DFT results

We ran r2SCAN on D019 GaFe₃ (P6₃/mmc) and found that its increase in the magnetic moments when the cell volume grows by 1% is 0.65 %.